Calculated properties

trigonal ordered W₀.₇₅Mo₀.₂₅S₀.₇₅Se₁.₂₅ (P3m1), ε_biax = +2% in the (0001) plane, all other strains zero; GFN1-xTB (tight binding) (remark: doubtful: it relaxed to a cell whose proportions differ from the given one's by over 8%); calculated VBM–CBM gap: 0.55 eV
rhombohedral MnGaF₆ (R3̄); SCAN+rVV10; calculated VBM–CBM gap: 0.00 eV
orthorhombic CsBeBr₃ (Cmc2₁); DFT-r2SCAN; calculated VBM–CBM gap: 5.31 eV
hexagonal ZrNi₂In (P6₃/mmc); DFT-HSE06; calculated VBM–CBM gap: 0.00 eV